Simulation summary

| Compound | Space group | System | Method | Remark | Result |
|---|---|---|---|---|---|
| HfZrO4 | Pc | F on O's site next to interstitial H, on the O site with 1 Hf + 2 Zr neighbours at a mean 2.11 Å, net spin 1 μB at charge +1 and 0 μB at charge 0, in a metastable form at charge 0 | r2SCAN meta-GGA | one charge is never the lowest (negative U); the host also self-traps holes; such energies were too low in their lab check | vertical emission energy if radiative (hole capture at charge 0) 3.14 eV |
| B4 ZnO | - | Mo substitutional on Zn, μ_tot(q = +4) = 0 μB, μ_tot(q = +3) = 1 μB | HSE06 hybrid DFT | an unsure charge correction; such energies were too low in their lab check | vertical emission energy if radiative (electron capture at charge +4) 0.96 eV; vertical photoionization energy (hole release from charge +4) 1.58 eV |
| zinc-blende GaAs | F-43m | Rh on Ga's site, net spin 2 μB at charge 0 and 3 μB at charge -1 | r2SCAN meta-GGA | the spin is unsure; such energies were too low in their lab check | vertical emission energy if radiative (electron capture at charge 0) 0.26 eV; vertical photoionization energy (electron release from charge -1) 0.49 eV; vertical emission energy if radiative (hole capture at charge -1) 0.46 eV; vertical photoionization energy (hole release from charge 0) 0.69 eV |
| beta-Ga₂O₃ | - | H interstitial defect neighboring an O self-interstitial, μ_tot(q = +1) = 0 μB, μ_tot(q = 0) = 1 μB | DD-r2SCAN | a lower electronic state was found; one charge is never the lowest (negative U); the host also self-traps holes; such values missed their lab check | vertical emission energy if radiative (hole capture at charge 0) 0.18 eV |
| alpha-quartz SiO2 | P3221 | interstitial B, net spin 0 μB at charge +1 and 1 μB at charge 0, in a metastable form at charge +1 | r2SCAN meta-GGA | one charge is never the lowest (negative U); such energies were too low in their lab check | vertical emission energy if radiative (electron capture at charge +1) 1.18 eV; vertical photoionization energy (electron release from charge 0) 4.37 eV; vertical emission energy if radiative (hole capture at charge 0) 2.23 eV; vertical photoionization energy (hole release from charge +1) 5.43 eV |
| alpha-Al2O3 | R-3c | interstitial Pt, net spin 1 μB at charge -1 and 0 μB at charge -2, in a metastable form at charge -2 | DD-r2SCAN | one charge is never the lowest (negative U); such values missed their lab check | vertical emission energy if radiative (electron capture at charge -1) 1.27 eV; vertical photoionization energy (electron release from charge -2) 4.64 eV; vertical emission energy if radiative (hole capture at charge -2) 5.50 eV; vertical photoionization energy (hole release from charge -1) 8.88 eV |
| 4H-SiC | - | S substitutional on C neighboring a C vacancy defect, hh configuration (hexagonal C site + hexagonal C site), total magnetic moment 1 μB for q = +1 and 0 μB for q = 0 | DD-r2SCAN | such values missed their lab check | vertical emission energy if radiative (electron capture at charge +1) 1.09 eV; vertical photoionization energy (electron release from charge 0) 2.23 eV; vertical emission energy if radiative (hole capture at charge 0) 1.27 eV; vertical photoionization energy (hole release from charge +1) 2.41 eV |
| ZnTe (zinc telluride) | F4̄3m | Sn substitutional on Zn, μ_tot(q = +2) = 0 μB, μ_tot(q = +1) = 1 μB | HISS | such values missed their lab check | vertical emission energy if radiative (electron capture at charge +2) 1.31 eV; vertical photoionization energy (electron release from charge +1) 2.05 eV; vertical emission energy if radiative (hole capture at charge +1) 0.58 eV; vertical photoionization energy (hole release from charge +2) 1.32 eV |
| InGaZnO₄ (indium gallium zinc oxide) | P2/m | Ga on the Zn site neighboring a W substitutional on In, ordered cation arrangement, at the In site with 6 O nearest neighbours, mean distance 2.19 Å, net magnetization 1 μB in charge state +3 and 2 μB in charge state +2 | HISS | the pair isn't bound at some charges; such values missed their lab check | vertical emission energy if radiative (electron capture at charge +3) 0.16 eV; vertical photoionization energy (electron release from charge +2) 2.38 eV; vertical emission energy if radiative (hole capture at charge +2) 1.67 eV; vertical photoionization energy (hole release from charge +3) 3.88 eV |
| monoclinic HfO₂ | P2₁/c | Ba substitutional on Hf neighboring an O vacancy defect, O site with 3 Hf ligands, mean bond length 2.08 Å, net spin moment 0 μB when the charge is -2 and 1 μB when it is -3 | HISS | the host also self-traps holes; such values missed their lab check | vertical emission energy if radiative (hole capture at charge -3) 5.48 eV |
| zinc-blende GaP | F4̄3m | Ta substitutional on Ga, μ_tot(q = +2) = 0 μB, μ_tot(q = +1) = 1 μB | r2SCAN meta-GGA | such energies were too low in their lab check | vertical emission energy if radiative (electron capture at charge +2) 1.59 eV; vertical photoionization energy (electron release from charge +1) 1.82 eV; vertical photoionization energy (hole release from charge +2) 0.26 eV |
| tetragonal GeO₂ | - | W substitutional on Ge, μ_tot(q = +1) = 1 μB, μ_tot(q = 0) = 2 μB | DD-r2SCAN | such values missed their lab check | vertical emission energy if radiative (electron capture at charge +1) 0.28 eV; vertical photoionization energy (electron release from charge 0) 2.08 eV; vertical emission energy if radiative (hole capture at charge 0) 2.92 eV; vertical photoionization energy (hole release from charge +1) 4.72 eV |
| diamond cubic Si | - | N on a lattice site neighboring a Ni interstitial defect, net spin moment: 0 μB for charge +1, 1 μB for charge 0, metastable defect configuration for charge 0 | r2SCAN meta-GGA | such energies were too low in their lab check | vertical emission energy if radiative (electron capture at charge +1) 0.43 eV; vertical photoionization energy (hole release from charge +1) 0.34 eV |
| diamond-cubic Ge | Fd3̄m | In-vacancy complex, μ_tot(q = -1) = 0 μB, μ_tot(q = -2) = 1 μB | HSE06 hybrid DFT | it has rearranged away from the named sites; the spin is unsure; depends on the cell's size; such energies were too low in their lab check | vertical emission energy if radiative (electron capture at charge -1) 0.38 eV; vertical photoionization energy (electron release from charge -2) 0.41 eV; vertical emission energy if radiative (hole capture at charge -2) 0.38 eV; vertical photoionization energy (hole release from charge -1) 0.41 eV |
| zinc-blende InP | F4̄3m | Ni substitutional on In, μ_tot(q = 0) = 3 μB, μ_tot(q = -1) = 2 μB | r2SCAN meta-GGA | such energies were too low in their lab check | vertical emission energy if radiative (electron capture at charge 0) 0.51 eV; vertical photoionization energy (electron release from charge -1) 0.78 eV; vertical emission energy if radiative (hole capture at charge -1) 0.25 eV; vertical photoionization energy (hole release from charge 0) 0.52 eV |
| B1 MgO | - | Ni substitutional on Mg, μ_tot(q = +1) = 1 μB, μ_tot(q = 0) = 2 μB | HSE06 hybrid DFT | such energies were too low in their lab check | vertical emission energy if radiative (electron capture at charge +1) 3.97 eV; vertical photoionization energy (hole release from charge +1) 2.57 eV |